First-principles data

Formula; Space group; Case; Theory; Result; experiment
rhombohedral AgHTa2O6; R3, No. 146; -; PBE; "density 7.281 g/cc; avg. NN distance rNN 1.850 Å; lattice parameter a 5.187 Å; cell parameter along the c axis 16.64 Å; Ag-site bond length averaged over the 3 nearest neighbours 2.428 Å"; -
Zr2AlC MAX phase; P6_3/mmc, No. 194; -; r2SCAN; "density 5.287 g/cc; avg. NN distance rNN 2.486 Å; lattice parameter a 3.319 Å; cell parameter along the c axis 14.58 Å; Al-site bond length averaged over the 12 nearest neighbours 3.187 Å"; density 5.3 g/cm³ (theoretical density from lattice parameters), a = 3.32, c = 14.56 Å
rhombohedral CuBiTe2; R3m, No. 160; at p = 4 GPa; PBE; "density 8.431 g/cc; avg. NN distance rNN 2.819 Å; Bi-site bond length averaged over the 7 nearest neighbours 3.044 Å"; -
monoclinic PbSi2N4; P2_1/m, No. 11; -; r2SCAN; "density 5.859 g/cc; avg. NN distance rNN 1.778 Å; lattice parameter a 8.092 Å; b 3.080 Å; cell parameter along the c axis 8.300 Å; cell angle beta (conventional cell) 118.9 degrees"; -
hexagonal TiNbN2; P-6m2, No. 187; -; PBEsol; "density 6.938 g/cc; avg. NN distance rNN 2.164 Å; lattice parameter a 2.907 Å; cell parameter along the c axis 5.521 Å; Nb-site bond length averaged over the 6 nearest neighbours 2.190 Å"; -
rhombohedral FeCo; R-3m, No. 166; -; PBEsol; "density 8.924 g/cc; avg. NN distance rNN 2.471 Å; lattice parameter a 2.472 Å; cell parameter along the c axis 12.10 Å; Co-site bond length averaged over the 12 nearest neighbours 2.472 Å"; FeCo (wairauite, Pm-3m): density 8.23 g/cm³ (calculated from X-ray cell)
trigonal Mg6S3Se2Te; P3m1, No. 156; -; PBE; "density 2.809 g/cc; avg. NN distance rNN 2.523 Å; lattice parameter a 4.207 Å; cell parameter along the c axis 20.35 Å; Mg-site bond length averaged over the 4 nearest neighbours 2.570 Å"; -
orthorhombic YAlO3; Imma, No. 74; -; r2SCAN; "density 5.385 g/cc; avg. NN distance rNN 1.956 Å; lattice parameter a 5.202 Å; b 7.412 Å; cell parameter along the c axis 5.243 Å; Y-site bond length averaged over the 5 nearest neighbours 2.319 Å"; YAlO3 (perovskite, Pnma): density 5.35 g/cm³ (from unit-cell volume)
MgZnSn2O6; R3; -; PBE; "density 5.979 g/cc; avg. NN distance rNN 2.056 Å; lattice parameter a 5.338 Å; cell parameter along the c axis 14.29 Å; Zn-site bond length averaged over the 3 nearest neighbours 2.055 Å"; -
rock-salt HfN; Fm-3m, No. 225; under biaxial strain of -2.4% in the (001) plane; PBE; "density 14.26 g/cc; avg. NN distance rNN 2.213 Å; shortest N–X distance (X in the first shell) 2.213 Å; d_max from N to its first coordination shell 2.289 Å; strain along the (001) plane normal 0.940 %"; unstrained HfN (fcc, Fm-3m): density 13.84 g/cm³ (theoretical density)
cubic V4CN3; Pm-3m, No. 221; -; PBE; "density 6.085 g/cc; avg. NN distance rNN 2.064 Å; lattice parameter a 4.128 Å; V-site bond length averaged over the 6 nearest neighbours 2.064 Å"; -
In2Cd3SnO8; Cm; -; r2SCAN; "density 6.720 g/cc; avg. NN distance rNN 2.111 Å; lattice parameter a 18.46 Å; b 3.471 Å; cell parameter along the c axis 6.316 Å; cell angle beta (conventional cell) 96.64 degrees"; -
SiC; P-6m2; -; PBE; "density 3.005 g/cc; avg. NN distance rNN 1.768 Å; lattice parameter a 3.084 Å; cell parameter along the c axis 5.379 Å; C-site bond length averaged over the 4 nearest neighbours 1.837 Å"; SiC (4-layer polytype, P63mc): density 3.21 g/cm³ (ceramic, sintered, mixed 4H/6H, powder with 0.6 wt% O)
hexagonal close-packed Ni; -; -; PBEsol; "density 9.367 g/cc; avg. NN distance rNN 2.447 Å; lattice parameter a 2.447 Å; cell parameter along the c axis 4.014 Å; min. NN distance for Ni 2.447 Å"; "a = 2.5, c = 4.09 Å (hexagonal, condensed from nickel vapour); Ni (fcc, Fm-3m): density 8.9 g/cm³ (298 K)"
cubic AlCNi3; Pm-3m, No. 221; uniaxial strain ε = +4.5% along [110]; PBEsol; "density 6.778 g/cc; avg. NN distance rNN 2.011 Å; shortest C–X distance (X in the first shell) 1.855 Å; d_max from C to its first coordination shell 1.886 Å; mean lateral strain ε_lat -1.556 %"; -
trigonal Al2SeS; P-3m1, No. 164; -; PBE+D3(BJ); "density 2.987 g/cc; avg. NN distance rNN 2.382 Å; lattice parameter a 3.636 Å; cell parameter along the c axis 16.02 Å; Al-site bond length averaged over the 4 nearest neighbours 2.428 Å"; -